First-principles data

- Cu1 La2 S6 Sb1 (P21/c, No. 14): r2SCAN meta-GGA Cu–S nearest-neighbor distance 2.38 angstrom, Sb–S nearest-neighbor distance 2.52 angstrom, La–S nearest-neighbor distance 2.90 angstrom
- N3 Na2 Np1 (C2/m, No. 12): r2SCAN meta-GGA Np–N nearest-neighbor distance 2.00 angstrom, Na–N nearest-neighbor distance 2.42 angstrom
- In2SbP (Cm): r²SCAN+rVV10 In–P nearest-neighbor distance 2.55 angstrom, In–Sb nearest-neighbor distance 2.78 angstrom
- Cs2 O13 P4 Ru1 (P-1, No. 2): r2SCAN meta-GGA P–O nearest-neighbor distance 1.47 angstrom, Ru–O nearest-neighbor distance 1.94 angstrom, Cs–O nearest-neighbor distance 2.97 angstrom
- Ag2 Mg4 Rh1 (R-3m, No. 166): r2SCAN meta-GGA Mg–Ag nearest-neighbor distance 2.71 angstrom, Mg–Rh nearest-neighbor distance 2.76 angstrom
- H2 K1 O3 P1 S1 (Cm, No. 8): r2SCAN meta-GGA H–O nearest-neighbor distance 1.02 angstrom, P–O nearest-neighbor distance 1.53 angstrom, P–S nearest-neighbor distance 1.97 angstrom, K–O nearest-neighbor distance 2.81 angstrom
- Nb2Pd6Pt (C2/m): r2SCAN meta-GGA first-neighbor distance r(Pd–Pd) 2.68 angstrom, Nb–Pd nearest-neighbor distance 2.70 angstrom, Nb–Pt nearest-neighbor distance 2.74 angstrom
- ordered LiIn0.5Ga0.5Se2 (I-4, No. 82): r²SCAN+rVV10 Ga–Se nearest-neighbor distance 2.41 angstrom, Li–Se nearest-neighbor distance 2.51 angstrom, In–Se nearest-neighbor distance 2.59 angstrom
- Br12 Cd5 Hg1 (C2/m, No. 12): r²SCAN+rVV10 Cd–Br nearest-neighbor distance 2.78 angstrom, Hg–Br nearest-neighbor distance 2.82 angstrom
- Ge1 Th1 (Fm-3m, No. 225): r2SCAN meta-GGA Th–Ge nearest-neighbor distance 3.05 angstrom
- Cu1 Pr1 Ra1 S3 (Cmcm, No. 63): r²SCAN+rVV10 Cu–S nearest-neighbor distance 2.34 angstrom, Pr–S nearest-neighbor distance 2.80 angstrom, Ra–S nearest-neighbor distance 3.22 angstrom
- Ag1 Bi1 Cl6 Li2 (R3, No. 146): r2SCAN meta-GGA Li–Cl nearest-neighbor distance 2.47 angstrom, Ag–Cl nearest-neighbor distance 2.67 angstrom, Bi–Cl nearest-neighbor distance 2.71 angstrom
- Cs3 Sb1 Te4 (I-43m, No. 217): r²SCAN+rVV10 Sb–Te nearest-neighbor distance 2.75 angstrom, Cs–Te nearest-neighbor distance 3.70 angstrom
- Ac3 O10 Os2 (C2/m, No. 12): r2SCAN meta-GGA Os–O nearest-neighbor distance 1.91 angstrom, Ac–O nearest-neighbor distance 2.47 angstrom
- As2 Ba2 Mg1 (Cmc21, No. 36): r²SCAN+rVV10 Mg–As nearest-neighbor distance 2.70 angstrom, Ba–As nearest-neighbor distance 3.19 angstrom
- ZrIn2Ga (I4/mmm): r2SCAN meta-GGA first-neighbor distance r(In–In) 2.90 angstrom, Zr–Ga nearest-neighbor distance 2.90 angstrom